Simulation summary

| Formula | System | Functional | Remark | Ti self-force constant along the softest principal axis [eV/Å²] | Intermediate principal value of the onsite force-constant tensor Φii of the titanium atom [eV/Å²] | Maximum principal value of the onsite force-constant tensor Φii of the titanium atom [eV/Å²] |
|---|---|---|---|---|---|---|
| 4H-SiC | Ti_i, 4H polytype, charge +2, 2 unpaired electrons | DFT-PBEsol | from a small supercell, whose images affect the defect strongly; the force constants are rough | 23.8 | 28.2 | 28.2 |